Computed values

Task: estimate the DFT (PBEsol) result for a (110) film of LaYAgCu (about 8 Å thick).
Answer: computed band-gap energy 0.0 eV

Task: estimate the HSE06 hybrid DFT result for a phosphorus-on-oxygen substitution (4-fold site) in Ti3La4O12 in #148 (site fraction 1/24).
Answer: cell parameter a 5.596 Å, c lattice constant 27.87 Å, mean distance between the dopant and the closest atom 2.608 Å and per-atom volume change ΔV/V0 7.574 %

Q: What does r2SCAN meta-GGA give for a copper-on-nickel substitution (6-fold site) in Ni7CaSr2B2 in #12 (site fraction 1/21)?
A: The cell parameter a is 8.989 Å, the b is 5.188 Å, the c lattice constant is 7.836 Å, the doped-site bond distance d_avg, averaged over the 6 nearest neighbours is 2.712 Å and the per-atom volume change ΔV/V0 is 0.532 %.

Q: What does r2SCAN meta-GGA give for Ga5InP4As2 in #8?
A: The computed widest DOS gap near the Fermi level EF is 1.304 eV and the computed ε(lowest unoccupied) − ε(highest occupied) is 1.304 eV.

Task: estimate the HSE06 hybrid DFT result for Ru substituting for Sb in Cu3SbS4 in Pmn21 (1 in 4).
Answer: density of states within about 0.4 eV of the Fermi energy 0.189 states/eV per atom

Q: What does r2SCAN meta-GGA give for a boron-on-nitrogen substitution (site 4 of 4) in Nb4Ta3N7 in #139 (dopant: B, 7.14%)?
A: The cell parameter a is 3.095 Å, the c lattice constant is 31.58 Å, the doped-site bond distance d_avg, averaged over the 6 nearest neighbours is 2.179 Å and the per-atom volume change ΔV/V0 is 0.878 %.

Q: What does DFT (PBEsol) give for an yttrium-on-hafnium substitution (12-fold site) in RhZrHf4 in #123 (dopant: Y, 12.5%)?
A: The density of states within about 0.4 eV of the Fermi energy is 1.108 states/eV per atom.

Task: estimate the PET-MAD-S 1.6 (machine-learned potential) result for Pt2GeSi2 in #11.
Answer: lowest Γ-point phonon frequency excluding acoustic modes (imaginary reported as negative) 82.40 cm-1